According to HSE06-D3(BJ)//r²SCAN+rVV10, the reaction O-Zr(NEtMe)3* + H2 → O-ZrH(NEtMe)2* + HNEtMe (co-reactant's ligand exchange; following O-H* + Zr(NEtMe)4 → O-Zr(NEtMe)3* + HNEtMe; the grafted Zr is bonded to one O and one OH of the surface) on OH-terminated α-cristobalite SiO2(101) with 4.9 OH nm⁻² as single silanols (calculated in a cell of 1.63 square nanometers) has a slab LUMO energy relative to vacuum after the reaction step (any gaseous product removed) of -1.03 eV.

At the HSE06-D3(BJ)//r²SCAN+rVV10 level, the etch step (*Ge)(*GeH)2Ge• + CHF3(g) → (*Ge)(*GeH)2GeF + CHF2(g) (the dangling bond taking F from CHF3) on (110) surface of germanium with every outermost atom terminated by a single hydrogen atom (computational cell spanning 1.36 nm² in the surface plane) (remark: its k-points omit Γ, so the gap may be too wide) shows a lowest unoccupied energy level of the slab relative to vacuum after the reaction step and removal of any gaseous product of -2.88 eV.